DFT results

Task: estimate the r2SCAN+rVV10 result for the etch step (*O)SiF3 + HF(g) + NH3(g) → *OH + NH3(g) + SiF4(g) (HF breaking the last Si-O back bond, with NH3 as the proton's relay) on single-silanol-terminated (101) surface of α-cristobalite SiO$_2$ with a hydroxyl density of 4.9 nm⁻² (simulation box with 1.63 nm² in-plane area).
Answer: Δμ$_⊥$ per cell (outward positive, post-step minus pre-step surface, any gas product gone) 0.22 e Å

Task: estimate the r2SCAN+rVV10 result for the etch step (*Si)(*SiH)2SiH + H2O(g) + H2O(g) → (*SiH)2SiH(OH) + *SiH + H2O(g) (H2O breaking the Si-Si back bond, with a second H2O as the proton's relay) on (110) surface of silicon with every outermost atom terminated by a single hydrogen atom (simulation box with 1.25 nm² in-plane area).
Answer: Δμ$_⊥$ per cell (outward positive, post-step minus pre-step surface, any gas product gone) 0.15 e Å